First-principles data

Calculations on Ni3Pd4 (R-3m, #166) (biaxially strained by +1% in the (0001) plane) with GGA-PBEsol yield a strain normal to the (0001) plane of -0.779 %.

Calculations on delafossite TaAgN2 (biaxially strained by +2% in the (0001) plane) with r²SCAN yield a strain normal to the (0001) plane of -0.926 %.